Task: estimate the rev-vdW-DF2 result for HfTe5 (hafnium telluride) (Cmcm) (+3% strain along [001], no Poisson relaxation) (remark: doubtful).
Answer: strain-induced change in total energy 6.106 meV per atom

Task: estimate the SevenNet-l3i5+D3(BJ) (machine-learned potential) result for antifluorite Mg2Ge (Fm-3m) (ε_biax = +2% in the (111) plane, all other strains zero).
Answer: strain-induced change in total energy 7.053 meV per atom and half-trace of the in-plane stress tensor (compression negative) 2.523 GPa